Computed values

| Compound | Space group | Case | Theory | Remark | Result |
|---|---|---|---|---|---|
| In3GaAl3N7 | Cm | neutral N interstitial, 42-atom cell, from the pure elements | r2SCAN+rVV10 | doubtful: it includes the strain energy of another functional's geometry | defect formation energy 3.6 eV |
| SnCd2Pb2S5 | R-3m, rhombohedral | - | r2SCAN | doubtful: the cells may differ in a second way, such as a distortion that only some of them made, so their differences needn't come from the stated change | computed widest gap near the Fermi level 0.658 eV |
| (110) CrB-type YGe surface | - | 15.8 Å thick film | mBEEF | doubtful: it includes the strain energy of another functional's geometry | surface energy 1.5 J/m2 |
| TiCa4N4 | P-1, triclinic | Ta-for-Ti substitution (Ta(Ti)), substituted fraction x = 1/4 | r2SCAN+rVV10 | doubtful | net spin moment of the cell 0.333 μB; largest spin moment on one atom 0.018 μB |
| (11-20) CoSrSeO6 surface | P312, trigonal | 9.7 Å thick film | HSE06 | - | electron affinity 5.3 eV |
| (110) CuPd8 surface | I4/mmm, tetragonal | 11.5 Å thick film | LDA | - | density of states within about 0.2 eV of the Fermi level 1.716 states/eV per atom |
| PdIr2Si2 | P4/mbm, tetragonal | neutral Ir monovacancy (V(Ir)), 40 atoms per supercell | r2SCAN+SOC | - | density of states within about 0.4 eV of the Fermi level 0.332 states/eV per atom |
| (11-20) AuSrAs surface | P-6m2, hexagonal | 8.8 Å thick film | PBEsol | - | computed band gap 0.0 eV |
| Ti2PS2 | R-3m | Hf substituting for Ti, 1 in 14 | TM | doubtful: it includes the strain energy of another functional's geometry | substitution energy -0.4 eV |
| RhZn2Ga | P63/mmc | neutral Rh-on-Ga antisite, 32-atom cell | HSE06 | - | density of states within about 0.4 eV of the Fermi level 0.291 states/eV per atom |
| HBiSe2O6 | Cmc21, orthorhombic | neutral O monovacancy (V(O)) (site 3 of 4), 60-atom simulation cell, with respect to the elemental phases | MACE-MPA-0 (machine-learned potential) | doubtful: it includes the strain energy of another functional's geometry | defect formation energy 2.4 eV |
| (10-10) Rh3Ru surface | P63/mmc, hexagonal | 9.3 Å thick film | r2SCAN+rVV10 | doubtful: it includes the strain energy of another functional's geometry | surface energy 2.8 J/m2 |
| Ru2CoNi3Al6 | P3m1 | neutral Co vacancy, 48-atom cell, from the pure elements | MACE-MPA-0 (machine-learned potential) | - | defect formation energy 1.2 eV |
| (010) Ba2CN2Br2 surface | C2/m, monoclinic | 11.5 Å thick film | TASK | - | ionization energy 4.6 eV |
| Cu2NiCo | R3m, rhombohedral | - | SOGGA | doubtful: it includes the strain energy of another functional's geometry | energy of formation 0.0 eV/atom |
| NbZr5HfN7 | R3m, rhombohedral | neutral Zr monovacancy (V(Zr)) (site 5 of 5), 42 atoms per supercell | r2SCAN | - | mean outward shift of the defect site's first shell of neighbours 0.075 Å; largest shift of a host atom 0.092 Å |
| NbTlBa2O6 | R-3, rhombohedral | neutral Nb monovacancy (V(Nb)), 40 atoms per supercell | HSE06 | - | computed widest gap near the Fermi level 2.627 eV; computed gap between filled and empty levels 0.000 eV |
| AuAgK2SeS | Cm, monoclinic | - | r2SCAN | - | energy of formation -0.8 eV/atom |
| Nb4AsP3 | Pm | neutral Nb vacancy (site 6 of 8), 32-atom cell, from the pure elements | vdW-DF2 | doubtful: it includes the strain energy of another functional's geometry | defect formation energy 2.8 eV |
| AlPd3Sc2 | P-3m1, trigonal | Cd-for-Al substitution (Cd(Al)), substituted fraction x = 1/8 | PBEsol | - | density of states within about 0.4 eV of the Fermi level 0.568 states/eV per atom |
| Au | Im-3m | - | LDA | - | density of states within about 0.4 eV of the Fermi level 0.279 states/eV per atom |
| Fe2Zn13S6Se9 | P1, triclinic | small pair separation | PBEsol | doubtful: the reference from which the result counts may be unsound | interaction energy of the pair (negative for attraction) -0.095 eV |
| Co3Ru3W2 | P-6m2, hexagonal | - | r2SCAN | - | lattice constant a 5.312 Å; lattice constant c 4.187 Å |
| Y2O2BrI | P4mm | Se substituting for Br, 1 in 4 | RS-DDH | doubtful: differences from other cells or methods may come from unequal k-meshes, smearings or other settings | largest spin moment on one atom 0.743 μB |
| monoclinic aluminium niobate | - | Ir-for-Nb substitution (Ir(Nb)), 25% Ir-doped | MS2 | doubtful | computed widest gap near the Fermi level 0.893 eV |
| In2SnTe | I-42d | neutral Sn-on-Te antisite, 32-atom cell, from the pure elements | r2SCAN+D3(BJ) | doubtful | defect formation energy 1.4 eV |
| (110) Ag3GeS4 surface | Pmn21, orthorhombic | 10.2 Å thick film | GAM | - | electron affinity 5.8 eV |
| Al4Ga3P7 | R3, rhombohedral | neutral Ga monovacancy (V(Ga)), 28 atoms per supercell | LDA | doubtful: the moment doesn't fit the electron count, so bands are partly filled on this k-mesh | net spin moment of the cell 2.778 μB; largest spin moment on one atom 0.552 μB |
| La2ZrO5 | Cmcm | neutral Li interstitial, 32-atom cell | r2SCAN | - | computed widest gap near the Fermi level 3.825 eV; computed gap between filled and empty levels 0.000 eV |
| Cd8S6SeTe | R3m | neutral S vacancy (site 6 of 6), 48-atom cell | HSE06 | - | computed widest gap near the Fermi level 0.784 eV; computed gap between filled and empty levels 0.784 eV |
| Y4SiPTe2 | P2/m, monoclinic | - | TM | - | computed band gap 0.0 eV |
| ZnAg3Au12 | P4/mmm, tetragonal | neutral Au monovacancy (V(Au)) (site 1 of 5), 32 atoms per supercell | r2SCAN | - | mean outward shift of the defect site's first shell of neighbours -0.033 Å; largest shift of a host atom 0.051 Å |